formula & system & functional & remark & stable charge across the gap of amorphous InGaZnO4 [e] \\
\hline
near-interface Si_Ga in an a-SiO₂/a-InGaZnO₄ stack & a-InGaZnO₄ side, 6.2 Å from interface 2, site with 5 O nearest neighbors & r²SCAN & one site in one model; shallow levels aren't counted & 1 \\
interstitial F near the a-HfO₂/a-InGaZnO₄ interface & 5.0 Å into the amorphous InGaZnO4 from interface 2, bonded to 1 In + 1 Zn at charge -1 & HISS & one site in one model; shallow levels aren't counted & -1 \\